crystal	space group	system	theory	result
Ce4Pt3Au intermetallic	Pmm2, #25	with the lattice vectors of La4Pt3Au	HSE06	computed band-gap energy 0.00 eV
Zr4Si2CN	P-3m1, #164	with the lattice vectors of Ti4Si2CN	HSE06	elastic tensor component C33 639.8 GPa; elastic tensor component C44 278.6 GPa; isotropic Poisson ratio (VRH) 0.313; polycrystalline longitudinal elastic wave velocity v_l 9.158 km s⁻¹; transverse acoustic velocity v_T in polycrystalline form 4.780 km s⁻¹; θ_D^el 688.6 K
Ta4CdC3 (tantalum cadmium carbide)	P63/mmc, #194	-	PET-OMAD-S (machine-learned potential)	Voigt–Reuss–Hill shear modulus 109.1 GPa; E_Hill 275.7 GPa; elastic tensor component C11 367.0 GPa; elastic tensor component C12 118.1 GPa; elastic tensor component C13 123.3 GPa; elastic tensor component C33 290.2 GPa
HfPt2Se4Te2	Cm, #8	(001)-plane biaxial strain: +2%, cell clamped out of plane	r²SCAN+D3(BJ)	computed band-gap energy 0.18 eV